Simulation summary

[r2SCAN+rVV10] parallel bilayer of boron phosphide with its upper layer shifted 1/6 of the cell's long diagonal from Ab Ab stacking, sites lettered from the bottom, anions in capitals, Ab Bc is at 1/3 (remark: not checked against measurements): energy relative to Ab Bc stacking = 25.16 meV per unit cell, spacing of the atomic planes bounding the van der Waals gap = 3.947 Å, dipole potential step (upper vacuum relative to lower vacuum) = 40.4 mV